crystal	space group	system	method	remark	result
wurtzite GaN	P6₃mc, hexagonal	beryllium-for-gallium substitution paired with a tin-for-gallium substitution (Be_Ga–Sn_Ga), charge 0, atom: Sn with 4 N at 2.03 to 2.08 Å, part of the defect	HSE06 ΔSCF on r2SCAN geometries	such values missed their lab check, which had only other elements	Sn 3d core-level shift with respect to Sn_Ga in the +1 charge state -0.50 eV
GaSb (F-43m) with Cd on 6.25% of the Ga sites (1.1×10²¹ cm⁻³)	-	periodic array of neutral dopants, at the undoped r2SCAN+rVV10 lattice, no spin-orbit coupling	r2SCAN	not checked against measurements	E_VBM − E_F of the pure host at equal hole concentration with a homogeneous compensating background charge 0.385 eV
HI adsorbed on Rh(111) precovered with 1.9 acac per nm²	-	1.57 nm² cell, acac: acetylacetonate	rev-vdW-DF2	-	q_ads (Bader) 0.14 e; work-function difference between the surface with and without the adsorbate -0.16 eV; highest harmonic vibrational frequency of the adsorbate 1914 cm-1
ferroelectric LiNbO₃	-	erbium-for-lithium substitution (Er_Li)	DD-RSH-CAM	-	Er–O nearest-neighbour bond length for charge +2 2.18 Å; distance of the Er atom from the lattice site, charge +2 0.27 Å; Er–O nearest-neighbour bond length for charge +1 2.16 Å; distance of the Er atom from the lattice site, charge +1 0.24 Å
HfZrO4	Pc	N on O's site next to Sc on Hf's site, polar orthorhombic phase, Hf and Zr in alternate (001) planes, charge 0, on the O site with 2 Hf at 2.04 to 2.13 Å and 1 Zr at 2.17 Å, atom: O with 1 N at 1.52 Å, 1 Sc at 2.02 Å and 1 Zr at 2.13 Å, 1.5 Å from the defect	PBEsol ΔSCF on r2SCAN geometries	such values missed their lab check	O 1s core-level shift relative to the same site in the perfect crystal 1.47 eV; O 1s binding energy minus its site-averaged value in the defect-free lattice 1.24 eV
AlN(101̄0) fully covered with Al–NH₂ and N–H groups (one adsorbate per top-layer Al or N)	-	band of the N-H stretch of NH bonded to three Al (one mode per cell) at the reacting site before the step N-H* + N-Hf(NH2)3* → (N)2Hf(NH2)2* + NH3 (earlier: HfCl4 binds at N-H and loses Cl as HCl, then NH3 replaces the grafted group's Cl with NH2, releasing HCl (three times)), 0.9 nm² cell	PBEsol	another conformer than in r2SCAN+rVV10	harmonic frequency ω 3356 cm-1
the reaction Ir(EtCp)(CO)2* → Ir(CO)2* + (EtCp)* on Ir(111) precovered with 5.6 NH per nm²	-	1.61 nm² cell	optB88-vdW//rev-vdW-DF2	the same calculation in rev-vdW-DF2 missed its lab check on clean surfaces' barriers; the layer has a lower arrangement that the search missed; the barrier may be too high, as the path starts above the reactants' lowest state; the layer rearranges into a higher form than its reference, and a lower one may exist; the search may have missed a lower arrangement of the layer; no saddle, and the path may rise further	highest energy on the proposed pathway, relative to the vapor-phase reactant -1.91 eV
α-Al₂O₃	R3̄c, rhombohedral	tantalum-for-aluminum substitution (Ta_Al), charge -1, spin 3/2, about C3 symmetry, nucleus: O with 3 Al at 1.81 to 1.99 Å and 1 Ta at 2.16 Å, 2.16 Å from the atom with the most spin, mean of 3 alike	HSE06	-	Fermi contact hyperfine coupling a_iso of ¹⁷O -1.54 MHz; ¹⁷O anisotropic hfi parameter (A∥ − a)/2 1.51 MHz; ¹⁷O C_Q 2.46 MHz; asymmetry parameter of the electric-field-gradient (EFG) tensor 0.64; spin density integrated over the atom's Voronoi cell 0.092 electrons; PAW-sphere p spin population of the atom 0.016 electrons
H* on Ni/Si-terminated NiSi(111) with 2.6 PF₃* per nm²	-	1.16 nm² cell	rev-vdW-DF2	this method missed its lab check on clean surfaces	E_form (ref. H₂(g)) -0.75 eV; weakening of adsorption relative to the clean surface (positive if weaker) -0.14 eV
zincblende zinc telluride	-	B incorporated on the Zn sublattice, q = +1	r2SCAN	-	B off-centering distance d_off 0.00 Å
a-GaZnO (Ga:Zn = 2:1)	-	O atom (neighbours Ga at 1.82 Å (which has 4 O), Ga at 1.83 Å (4 O), Zn at 2.02 Å (4 O); 2.28 Å from the defect) at an O vacancy (charge +2; the missing O was bonded to 3 Ga; nearest metals Ga at 2.3 Å, Ga at 2.4 Å, Ga at 2.7 Å, Zn at 2.9 Å and Ga at 3.1 Å)	r2SCAN with a full core hole	such values missed their lab check; a learned potential made the glass; includes a lasting rearrangement of the glass	O K-edge XAS onset shift vs. the same atom in the defect-free structure 0.03 eV; O K-edge NEXAFS centroid shift referenced to the same atom without the defect -0.40 eV
gaseous MgCp(NHMe)	-	name: (cyclopentadienyl)(methylamido)magnesium	binary-encounter-Bethe (BEB) theory on Hartree-Fock orbitals with an ωB97M-V threshold	this method missed its lab check	peak total electron-impact ionisation cross-section 19.0 Å²
amorphous SiO2 with 4.1 OH per nm²	-	band of the Si-O stretch of O bonded to Hf and Si (the lower in wavenumber of 2 such; one mode per cell) at the reacting site after the step (O)2Hf(NEtMe)2* + H2O → (O)2Hf(NEtMe)(OH)* + HNEtMe (earlier: Hf(NEtMe)4 binds at O-H and loses NEtMe as HNEtMe, then the grafted group loses NEtMe as HNEtMe to another O-H), 1.5 nm² cell	PBEsol	such values missed their lab check in r2SCAN+rVV10; one small patch, and a learned potential made the glass; the product may have lower forms	harmonic frequency ω 970 cm-1
Al₀.₆₇Sc₀.₃₃N with dual cation substitution by Ca (8.33%) and Si (8.33%) in the layered-hexagonal (h-BN-type) phase, layers held planar	-	stress-free, one quasi-random Al24Sc16Si4Ca4N48 cell	r2SCAN+rVV10	-	Bader charge of Al (average) 2.50 e; Bader charge of Sc (average) 1.88 e; Bader charge of Si (average) 3.08 e; Bader charge of Ca (average) 1.41 e; Bader charge of N (average) -2.25 e
Pb adatom on a free-standing 1H-MoS₂ monolayer with two neighbouring V_S2 column vacancies, top and bottom S missing in each	-	-	HSE06+rVV10 on r2SCAN+rVV10 geometries	not checked against measurements	through-sheet diffusion barrier from where the atom lands 2.69 eV
h-BN	P63/mmc	B on N's site next to N on B's site, at the measured lattice, charge +1, spin 1/2, about Cs symmetry, nucleus: B with 3 N at 1.44 to 1.54 Å, 1.54 Å from the atom with the most spin	HSE06	in a test radical the isotropic part was over 25% off the all-electron value	isotropic hyperfine parameter a for ¹¹B -12.3 MHz; ¹¹B anisotropic hyperfine constant b (A∥ = a + 2b) 1.76 MHz